ordered ZnTe0.5Se0.5 (space group P-4m2) was studied in Stillinger-Weber (force field), where its excess enthalpy over a mechanical mixture of F-43m ZnSe and F-43m ZnTe equals 16.90 meV per atom.